First-principles data

CH3-terminated a-SiO$_{2}$ (a proxy for SiOCH, with Si-CH$_{3}$ and OH coverages of 2.8 and 1.4 nm⁻², respectively) holding the species formed in O-H* + MoOCl$_{4}$ → O-MoOCl$_{3}$* + HCl, reaction MoOCl3* + H2 → MoHOCl2* + HCl, surface cell area 1.45 nm²
functional: r2SCAN+rVV10
remark: one patch of a glass that a learned potential made; the reference surface relaxed to a lower form; the slab may have a lower form
H–Cl separation at the saddle point for the bond that forms: 1.70 Å
Mo–H separation at the saddle point for the bond that forms: 1.90 Å
H-H distance at the transition state, for a bond that the reaction breaks: 0.92 Å
d$_{TS}$(Mo–Cl) of the bond cleaved in the reaction: 2.71 Å
lower bound on ν$_{imag}$ of the transition state: 523 1/cm
ΔZPE‡ relative to the separated reactants: 0.11 eV

Si(110) surface with Cl termination, reaction H(g) + Cl* → HCl(g) (abstraction by a radical) at a surface Si atom, 1.25 nm² supercell
functional: r2SCAN+rVV10
remark: includes the strain of a crowded layer
TS distance between the H and Cl atoms that become bonded: 1.79 Å
TS bond length of the Si–Cl bond that is cleaved: 2.16 Å
lower bound on ν$_{imag}$ at the transition state: 629 1/cm